With r2SCAN+rVV10, we obtain for the reaction [C2H3O2]* + RuCpEt(CO)2 → [C2H3O2]Ru(C5H5)Et(CO)* + CO (RuCpEt(CO)2 = dicarbonyl(cyclopentadienyl)(ethyl)ruthenium) at a full inhibitor layer of acetic acid (bound by AcOH + NH2* → C2H3O2* + NH3; 4.3 per nm²) on non-crystalline Si<sub>3</sub>N<sub>4</sub> with 4.3 surface NH<sub>2</sub> and 4.3 surface NH per square nanometer (lateral cell area: 1.16 nm²) (remark: not checked against measurements; its edge-sharing tetrahedra may be unusually reactive; one patch of a glass that a learned potential made; the slab has a lower form) a ΔE<sub>r</sub> for forming the adsorbed products from the non-interacting reactants of 1.13 eV.

Calculations on CH<sub>3</sub>CH(CH<sub>2</sub>)NC(CH<sub>3</sub>)NCH(CH<sub>3</sub>)CH<sub>3</sub> loss from surface-bound Co(CH<sub>3</sub>CH(CH<sub>2</sub>)NC(CH<sub>3</sub>)NCH(CH<sub>3</sub>)CH<sub>3</sub>), with both fragments remaining adsorbed, on Co/Si-terminated CoSi(100) with r2SCAN+rVV10//rev-vdW-DF2 (remark: this method puts whole depositions too far uphill; the energy of spin polarization is rev-vdW-DF2's; the slab's lower magnetic state isn't used) yield a reaction energy with each species adsorbed separately of 0.57 eV.

Calculations on the reaction Ru(tmm)(CO)3 → Ru(tmm)(CO)2* + CO* (Ru(tmm)(CO)3 = tricarbonyl(trimethylenemethane)ruthenium) at a full inhibitor layer of 1,2,4-triazole (bound by triazole → C2H3N3*; 3.8 per nm²), less one molecule per cell, on clean Ru(0001) surface (lateral cell area: 1.57 nm²) with optB88-vdW//r2SCAN+rVV10 (remark: not checked against measurements; the inhibitors move aside, over an unknown barrier) yield a ΔE<sub>r</sub> for forming the adsorbed products from the non-interacting reactants of -1.57 eV.

Calculations on the surface reaction H<sub>2</sub>(ads) + Cl(ads) → HCl(ads) + H(ads) on Ni-terminated δ-Ni<sub>2</sub>Si(100) (lattice parameters b < a < c) with RPBE//rev-vdW-DF2 (remark: not checked against measurements) yield a reaction energy with each species adsorbed separately of 0.95 eV.

Calculations on the etch step (*Si)SiBr3 + *Si-Br → *Si-*Si + SiBr4(g), where the two that stay were already bonded before the step (SiBr4 leaving, with a neighbour's Br; once the site has reacted with 2 HBr) on Si(100)-(2×1) passivated with one Br per dimer atom (two per dimer) (lateral cell area of 1.18 nm²) with r2SCAN+rVV10 (remark: this method missed its lab check on desorption; includes the strain of a crowded layer) yield an E<sub>rxn</sub> to the isolated products of 0.54 eV and an energy to desorb the gaseous product of 0.56 eV.

With rev-vdW-DF2 on r2SCAN+rVV10 geometries, we obtain for the reaction Zn-O + H2O → Zn-OH + H-O of one molecule with one Zn-O bond in amorphous Zn2SiO4 (at one 2.09 Å bond picked for a low product, with the attacked Zn bonded to 4 O, and the leaving O to 1 Si and 2 Zn at angles of 97° and 137° to the bond) (remark: the same calculation in r2SCAN+rVV10 missed its lab check on reaction energies; a learned potential made the glass; other bonds change too; the search is unsure in glasses with a metal; includes a settling of the glass itself) an energy change on reaction, starting from the free gas and the gas-free glass (negative when favoured) of -1.25 eV.

With r2SCAN+rVV10, we obtain for the reaction Si(nPr)Cl3 → SiC3H7Cl* + Cl* + Cl* (in which further bonds part too; Si(nPr)Cl3 = trichloro(propyl)silane) on clean W(110) surface (lateral cell area: 1.13 nm²) (remark: not checked against measurements; other bonds change too) a reaction energy with the products still adsorbed and the surface annealed, referenced to the separated reactants of -4.01 eV.

With rev-vdW-DF2, we obtain for the reaction HF* → F* + H* on Si-terminated NbSi2(10-12) (remark: not checked against measurements) a reaction energy with each species adsorbed separately of -1.50 eV.

Calculations on the elementary step CH<sub>3</sub>CCH* → CH<sub>3</sub>CC* + H* on the Al-terminated (110) surface of γ-TiAl with RPBE//rev-vdW-DF2 (remark: not checked against measurements) yield a reaction energy with each species adsorbed separately of -0.24 eV.

Calculations on the reaction CF3C2H4SH → C3H4F3S* + H* (by C-H scission) on bare Cu(111) (0.88 nm² cell) with optB88-vdW//r2SCAN+rVV10 (remark: not checked against measurements) yield a reaction energy with the products still adsorbed and the surface annealed, referenced to the separated reactants of -0.04 eV.

Calculations on the reaction SiI3CH2CHCH2* → SiI2CH2CHCH2* + I* on Si-terminated NiSi2(111) with RPBE//rev-vdW-DF2 (remark: not checked against measurements) yield a reaction energy with each species adsorbed separately of -0.99 eV.

With optB88-vdW//rev-vdW-DF2, we obtain for the surface reaction Si<sub>2</sub>H<sub>6</sub>(ads) → 2 SiH<sub>3</sub>(ads) on Mo(110) with (CH<sub>3</sub>)<sub>3</sub>CN preadsorbed at a coverage of 2.9 nm⁻² (simulation cell of 1.75 nm² in the surface plane) (remark: not checked against measurements; it may split as it lands; an adsorbed state may be short-lived) a reaction energy with each species adsorbed separately of -3.23 eV.

With optB88-vdW//rev-vdW-DF2, we obtain for the surface reaction CH<sub>3</sub>NC(CH<sub>3</sub>)NC* + O* ⟶ CH<sub>2</sub>NC(CH<sub>3</sub>)NC* + OH* on the Rh(111) slab (remark: not checked against measurements) a reaction energy with each species adsorbed separately of 0.17 eV.

With HSE06-D3(BJ)//r2SCAN+rVV10, we obtain for the ligand transfer F* + AlCl(CH3)2 → Cl* + AlF(CH3)2, which hands Cl to a top Al atom (originally bonded to 3 O and 3 F) on surface-fluorinated α-Al<sub>2</sub>O<sub>3</sub>(0001), 15.3 F nm⁻² (lateral cell area of 1.37 nm²) (remark: not checked against measurements; a surface atom is also pulled from its site; the product has a lower form) a net reaction energy including product desorption, relative to the separated reactants of 2.55 eV and an energy to desorb the gaseous product of 1.88 eV.

With RPBE//rev-vdW-DF2, we obtain for the surface reaction Rh(CH₃CH(CH₂)CH₃)Cl₂(ads) + H(ads) → RhCl₂(ads) + CH₃CH(CH₃)CH₃(ads) on Al/Rh-terminated RhAl(110) (remark: this method puts whole depositions too far uphill) a reaction energy with each species adsorbed separately of -0.74 eV.

With RPBE//rev-vdW-DF2, we obtain for CCHCCHCO(a) → CHCCHC(a) + CO(a) on the iridium (111) surface (remark: not checked against measurements) a reaction energy with each species adsorbed separately of -0.75 eV.

With optB88-vdW//rev-vdW-DF2, we obtain for the reaction Ni(CH2CHCH2)(Cp)* + H* → Ni(CH2CHCH2)* + CpH* on Ni/Si-terminated NiSi(111) (remark: this method puts whole depositions too far uphill) a reaction energy with each species adsorbed separately of -1.82 eV.

Calculations on the fragmentation of surface-bound SiH<sub>3</sub>SiHSiH<sub>3</sub> into surface-bound SiH<sub>3</sub>SiH and SiH<sub>3</sub> on the Si-terminated (021) plane of C49-type TiSi<sub>2</sub> (a shortest, b longest) with optB88-vdW//rev-vdW-DF2 (remark: not checked against measurements) yield a reaction energy with each species adsorbed separately of -0.52 eV.

With r2SCAN+rVV10, we obtain for the reaction Cl* + H* → HCl(g) (recombinative desorption) at the two atoms of one dimer (Si-Cl and Si-H) on H-passivated Si(001)-2×1, except at the reaction site, with a single C atom in the closest non-bonded top-layer site of the same type (2.36 nm² slab cell) (remark: not checked against measurements) an energy of reaction to the separated products of 3.03 eV, a ΔE(ads. products), pre-desorption reaction energy of 2.78 eV and a desorption energy of the volatile product of 0.25 eV.

Calculations on the reaction HfCp(NMe2)3 → HfCp(NMe2)3* (between the inhibitors; HfCp(NMe2)3 = (cyclopentadienyl)tris(dimethylamido)hafnium) at a full inhibitor layer of 1,3-dimethylimidazol-2-ylidene (bound by IMe + H* → C5H9N2*; 0.8 per nm²) on a-HfO<sub>2</sub> with a surface OH coverage of 6.7 per nm² (lateral cell area: 1.19 nm²) with rev-vdW-DF2//r2SCAN+rVV10 (remark: not checked against measurements; one patch of a glass that a learned potential made) yield a ΔE<sub>r</sub> for forming the adsorbed products from the non-interacting reactants of -1.50 eV.

Calculations on the decomposition of chemisorbed or physisorbed Ir(CH<sub>2</sub>CHCH<sub>2</sub>) to surface-bound Ir(CH<sub>2</sub>CHCH) and H on Al/Ir-terminated IrAl(110) with RPBE//rev-vdW-DF2 (remark: this method puts whole depositions too far uphill) yield a reaction energy with each species adsorbed separately of 0.09 eV.

Calculations on the reaction Ta(CH3CH(CH2)CH3)(CH3)3Cl* → Ta(CH3C(CH2)CH3)(CH3)3Cl* + H* on Al-terminated Al3Ta(110) with optB88-vdW//rev-vdW-DF2 (remark: this method puts whole depositions too far uphill) yield a reaction energy with each species adsorbed separately of 0.74 eV.

With RPBE//rev-vdW-DF2, we obtain for the decomposition of chemisorbed or physisorbed AlH(CH<sub>2</sub>CHCH<sub>2</sub>) to surface-bound Al(CH<sub>2</sub>CHCH<sub>2</sub>) and H on Al/Co-terminated CoAl(110) (remark: this method puts whole depositions too far uphill) a reaction energy with each species adsorbed separately of -0.52 eV.

Calculations on the reaction O2* → 2 O* on Pt(111) with r2SCAN+rVV10//rev-vdW-DF2 (remark: not checked against measurements) yield a reaction energy with each species adsorbed separately of -2.08 eV.